Computed values

crystal & symmetry & case & theory & remark & result \\
\hline
ordered Cd$_{0.75}$Zn$_{0.25}$O & #215 & electrons as charge carriers & HSE06 with spin–orbit coupling & - & S at carrier concentration 1e+18 cm⁻³ and T = 900 K -420 uV/K; S at carrier concentration 1e+19 cm⁻³ and T = 900 K -230 uV/K; S at carrier concentration 1e+20 cm⁻³ and T = 900 K -86 uV/K \\
Cu$_{4}$FeGe$_{2}$S$_{7}$ & #5 & Fe 2p3/2 core electrons & HSE06 hybrid DFT & - & binding energy E$_{B}$ (E$_{VBM}$ = 0) 705.34 eV \\
copper gallium oxide (CuGa$_{5}$O$_{8}$) & #216 & - & r2SCAN meta-GGA & may be too low, without LO-TO splitting & maximum phonon frequency 698 1/cm \\
bismuth copper sulfide (Bi$_{2}$Cu$_{4}$S$_{5}$) & #166 & - & r2SCAN meta-GGA & - & Cu–S nearest-neighbor distance 2.22 angstrom; Bi–S nearest-neighbor distance 2.95 angstrom \\